DFT results

PBEsol predicts that amorphous W54Si36N10 (melt-quenched) (remark: a learned potential made the glass) has a typical nearest-neighbour N–N separation of 2.72 Å, a typical nearest-neighbour distance from N to Si of 2.76 Å, a typical nearest-neighbour distance from N to W of 2.02 Å, a typical nearest-neighbour Si–Si separation of 2.51 Å, a typical nearest-neighbour distance from Si to W of 2.49 Å and a typical nearest-neighbour W–W separation of 2.68 Å.
PBEsol predicts that randomly placed N vacancies in TaN in Fm-3m (2.9 per 100 lattice sites, or 6% of the N sites) (remark: the perfect host distorts too) has a typical N–N nearest-neighbor distance of 2.90 Å, a typical nearest-neighbor distance from N to Ta of 2.17 Å and a typical Ta–Ta nearest-neighbor distance of 2.86 Å.
PBEsol gives random vacancies on the N sublattice of NTi in Fm3̄m, #225 (N-site fraction 24%, overall site fraction 12.0/100) a typical N–N nearest-neighbor distance of 2.95 Å, a typical nearest-neighbor distance from N to Ti of 2.03 Å and a typical Ti–Ti nearest-neighbor distance of 2.87 Å.
PBEsol gives a random distribution of interstitial nitrogen in CoSi in P2₁3, #198 (concentration of 12.0 per 100 host sites) (remark: not fully relaxed) a typical N–N nearest-neighbor distance of 2.89 Å, a typical nearest-neighbor distance from N to Co of 1.87 Å, a typical nearest-neighbor distance from N to Si of 1.74 Å, a typical Co–Co nearest-neighbor distance of 2.62 Å, a typical nearest-neighbor distance from Co to Si of 2.26 Å and a typical Si–Si nearest-neighbor distance of 2.63 Å.
PBEsol gives a random distribution of interstitial nitrogen in Al₂Cu in I4/mcm, #140 (concentration of 2.9 per 100 host sites) a typical N–N nearest-neighbor distance of 5.13 Å, a typical nearest-neighbor distance from N to Cu of 3.09 Å, a typical nearest-neighbor distance from N to Al of 1.89 Å, a typical Cu–Cu nearest-neighbor distance of 2.39 Å, a typical nearest-neighbor distance from Cu to Al of 2.53 Å and a typical Al–Al nearest-neighbor distance of 2.71 Å.
PBEsol predicts that random vacancies on the W sublattice of NW₂ in I4₁/amd, #141 (W-site fraction 5%, overall site fraction 3.1/100) has a typical N–N nearest-neighbor distance of 2.83 Å, a typical nearest-neighbor distance from N to W of 2.09 Å and a typical W–W nearest-neighbor distance of 2.71 Å.
PBEsol predicts that N randomly substituted for C in CTa in Fm3̄m, #225 (C-site fraction 6%, overall site fraction 2.9/100) has a typical N–N nearest-neighbor distance of 4.72 Å, a typical nearest-neighbor distance from N to C of 3.12 Å, a typical nearest-neighbor distance from N to Ta of 2.25 Å, a typical C–C nearest-neighbor distance of 3.13 Å, a typical nearest-neighbor distance from C to Ta of 2.21 Å and a typical Ta–Ta nearest-neighbor distance of 3.10 Å.
PBEsol predicts that amorphous Ti54B36N10 (melt-quenched) (remark: some light atoms bonded to each other; a learned potential made the glass) has a typical nearest-neighbour N–N separation of 2.94 Å, a typical nearest-neighbour distance from N to B of 2.90 Å, a typical nearest-neighbour distance from N to Ti of 1.99 Å, a typical nearest-neighbour B–B separation of 1.73 Å, a typical nearest-neighbour distance from B to Ti of 2.24 Å and a typical nearest-neighbour Ti–Ti separation of 2.68 Å.
PBEsol predicts that the amorphous phase of Mo₃₀Si₄₅N₂₅ (amorphized by a melt-quench cycle) (remark: a learned potential made the glass) has a typical nearest-neighbour N–N separation of 2.65 Å, a typical nearest-neighbour distance from N to Mo of 2.17 Å, a typical nearest-neighbour distance from N to Si of 1.74 Å, a typical nearest-neighbour Mo–Mo separation of 2.77 Å, a typical nearest-neighbour distance from Mo to Si of 2.47 Å and a typical nearest-neighbour Si–Si separation of 2.53 Å.
PBEsol predicts that a random distribution of interstitial nitrogen in Si₂W in I4/mmm, #139 (concentration of 3.2 per 100 host sites) has a typical N–N nearest-neighbor distance of 4.55 Å, a typical nearest-neighbor distance from N to W of 2.04 Å, a typical nearest-neighbor distance from N to Si of 1.77 Å, a typical W–W nearest-neighbor distance of 3.17 Å, a typical nearest-neighbor distance from W to Si of 2.56 Å and a typical Si–Si nearest-neighbor distance of 2.59 Å.
PBEsol gives a random distribution of interstitial nitrogen in Al₃Sc in Pm3̄m, #221 (concentration of 2.9 per 100 host sites) a typical N–N nearest-neighbor distance of 5.51 Å, a typical nearest-neighbor distance from N to Sc of 2.16 Å, a typical nearest-neighbor distance from N to Al of 2.01 Å, a typical Sc–Sc nearest-neighbor distance of 4.06 Å, a typical nearest-neighbor distance from Sc to Al of 2.86 Å and a typical Al–Al nearest-neighbor distance of 2.86 Å.
PBEsol gives a random distribution of interstitial nitrogen in Ir in Fm3̄m, #225 (concentration of 12.0 per 100 host sites) a typical N–N nearest-neighbor distance of 3.06 Å, a typical nearest-neighbor distance from N to Ir of 1.93 Å and a typical Ir–Ir nearest-neighbor distance of 2.61 Å.